Simulation summary

CoNiCuAl3 [P4mm], (110) surface, 6.1 Å film by LDA (remark: doubtful) -> largest spin moment on one atom 0.371 μB
Ga7Te10 [R32], Mo substituting for Te (site 2 of 5), 1 in 20 by MACE-MPA-0 (machine-learned potential) -> substitution energy 4.5 eV